Calculated properties

Q: What does r2SCAN-L give for Nb2Sn2Te5SSe2 in Cm (remark: doubtful: it includes the strain energy of another functional's geometry)?
A: The formation energy referenced to the Pm phases of NbSnS3Se and NbSnTe3Se is 8.701 meV per atom.